Formula; Case; Functional; Remark; E_vac − E_VBM [eV]
PtSSe; 2D sheet, +4.8% biaxial strain in its plane; HSE06@PBE; doubtful; 6.38
ordered HfS1.5Se0.5; 2D sheet; DFT (PBE); -; 6.18
SnPtS4; 2D sheet, +3% uniaxial strain along a shortest lattice vector, other dimensions held; DFT (PBEsol); -; 6.21
ScAsSe2Te; 2D sheet; hybrid DFT (HSE06); doubtful; 6.78
GaSe; 2D sheet; DFT (r2SCAN); -; 5.76
Zr3SSe5; 2D sheet, on the lattice of Pt3SSe5; RPBE; -; 5.45
ordered GaSe0.5S0.5; 2D sheet; r²SCAN+rVV10; doubtful; 6.38
BiCl3; 2D sheet, -2.4% biaxial strain in its plane; DFT (PBEsol); -; 7.64
Bi2S3; 2D sheet; DFT (PBE); -; 6.46
Bi2InSbTe6; 2D sheet; HSE06@PBE; doubtful; 5.34
Mo2S3Se; sheet, +0.75% uniaxial strain along a shortest lattice vector; DFT (r2SCAN); doubtful; 5.72
BN; 2D sheet, -2.4% uniaxial strain along a shortest lattice vector; DFT (r2SCAN); -; 5.99
In3GaSe4; sheet, +1% biaxial strain in its plane; revPBE+D3; doubtful; 5.56
Bi2Te3; 2D sheet, +1% biaxial strain in its plane; DFT (PBEsol); -; 5.46
PtS2; 2D sheet; SCAN; -; 6.68
Bi2Se3; 2D sheet; RPBE; -; 5.56